{"compound": "AlBCSe", "space_group": "P3m1", "method": "rev-vdW-DF2", "atomic volume [Å^3/atom]": 12.6}